DFT results

ωB97X-D3(BJ) run on gaseous Ti(vinyl)(OMe)3⁻, doublet, anion of: trimethoxo(vinyl)titanium finished: θ_max(O–Ti–O) = 121 deg
ωB97X-D3(BJ) run on gaseous TiCl(OH)3⁻, doublet, anion of: chlorotrihydroxotitanium finished: θ_max(O–Ti–O) = 117 deg
ωB97X-D3(BJ) run on gaseous Ti(NCO)(OMe)3⁻, doublet, anion of: (isocyanato)trimethoxotitanium finished: θ_max(O–Ti–O) = 120 deg